| Crystal | Space group | Method | Remark | Energy of mixing from Sr5Ta4O15 and Sr5Sb4O15 in the P-3m1 structure [meV/atom] |
|---|---|---|---|---|
| Sr5Ta3SbO15 | P3m1 | LAK | doubtful: it includes the strain energy of another functional's geometry | 0.390 |
| TaSr5Sb3O15 | P3m1, No. 156 | MACE-MPA-0 (machine-learned potential) | doubtful: the cell and its end members may not have kept one structure | -2.523 |